First-principles data

* Al2CuNi2Ti [Amm2, No. 38], (010) slab, 6.3 Å film: r²SCAN mean distance to the nearest neighbour 2.490 Å, distance between the film's outermost nuclei 4.359 Å, shortest distance between two atoms 2.413 Å
* Sr2Ti2As2OF2 [I4/mmm]: HSE06 calculated band gap 0.0 eV
* BiGa4Au3Sr2 [C222, No. 21], Zn_Au (5-fold site), 1 in 9: HSE06 substitution energy 0.8 eV
* ZnLaMg [P-62m, No. 189], (10-10) slab, 6.4 Å film: r2SCAN+SOC work function 2.7 eV
* NiIr3Si2 [P-4m2, No. 115]: r2SCAN+rVV10 density of states within about 0.4 eV of the Fermi level 0.562 states/eV per atom
* Ga2Co3Ge2 [Immm, No. 71]: PBEsol bulk modulus 161 GPa
* Y2Nb2C3 [C2/m], (001) surface, 10.9 Å film: r²SCAN density of states within about 0.2 eV of the Fermi level 0.411 states/eV per atom
* CoSiGe [F-43m, No. 216]: SOGGA11 calculated band gap 0.0 eV
* ordered Ba0.5Ca0.5IrN [P-4m2, No. 115], Sr_Ca, 1 in 4: PET-OMat-S (machine-learned potential) substitution energy 0.3 eV
* Ru2IrO6, (0001) film, about 8 Å thick ({111} on the underlying cubic axes), with Se for the outermost O: PBEsol calculated band gap 0.0 eV
* CuPt2SrSi2 [P-3m1, No. 164], (10-10) slab, 14.4 Å film: HSEsol density of states within about 0.2 eV of the Fermi level 0.333 states/eV per atom
* Zn6AgZr2 [P6/mmm, No. 191], (10-10) slab, 13.1 Å film: PBEsol density of states within about 0.2 eV of the Fermi level 0.653 states/eV per atom
* ordered Sc0.5In0.25Al0.25N [P4/mmm, No. 123]: PBEsol lowest optical phonon at the zone centre (negative if imaginary) -48.20 cm⁻¹
* Y5NiAu4 [P4/mmm], (101) surface, 13.8 Å film: AM05 density of states within about 0.2 eV of the Fermi level 0.674 states/eV per atom
* Al4FeSc2Ge2 [I4/mmm, No. 139], (100) slab, 4.0 Å film: PBEsol work function 4.0 eV
* SnAg3Ba [I4mm, No. 107], (100) slab, 7.4 Å film: PBEsol work function 3.7 eV